First-principles data

1. ramsdellite-type titania, at a pressure of 10 GPa: rigid-ion Morse (force field) minimum optical phonon frequency ω_min at the Γ point (imaginary modes negative) 81.86 cm⁻¹
2. Ba2TlInBr5Cl [P1, No. 1], in the Sr2TlInBr5Cl lattice: r²SCAN minimum optical phonon frequency ω_min at the Γ point (imaginary modes negative) 22.11 cm⁻¹, average ε∞ 3.464, directionally averaged long-wavelength refractive index 1.861
3. CaYSn2 [P4/mmm, No. 123]: HSE minimum optical phonon frequency ω_min at the Γ point (imaginary modes negative) 85.31 cm⁻¹
4. IrPdCuGa [F-43m, No. 216], at a pressure of 5 GPa: r²SCAN minimum optical phonon frequency ω_min at the Γ point (imaginary modes negative) 157.0 cm⁻¹